Calculated properties

clean NiSi(010) (Pnma setting, b the shortest axis), surface Si atom (bonded to 4 Ni and Si, and to Cl of the adsorbate; level with the adsorbate-free surface's top heavy atom) beside intact adsorbed GeCl4, adsorbed at an areal density of 0.89/nm²
functional: r2SCAN+rVV10
remark: the thin slab distorts; the surface is metastable, as it has a lower form; partly dissociated, with a bond stretched by over 18%; at best metastable, as a reacted form is lower
minimum Si–Ni bond length: 2.26 Å
max. Si-Ni bond distance: 2.41 Å
Si–Si bond length: 2.42 Å
Si–Cl bond length to the adsorbate: 2.23 Å